First-principles data

formula  space group  system  method  result
tetragonal YCu2Ga2 intermetallic  I4/mmm  -  r²SCAN+SOC  mean density of states in a window of roughly ±0.4 eV centred on EF 0.447 states/eV per atom
orthorhombic gadolinium scandium oxide  Pnma  Er_Gd defect, 12.5% Er-doped  DFT-r2SCAN  total magnetization of the cell 52 μ_B; largest local spin magnetic moment μ_spin 6.851 μ_B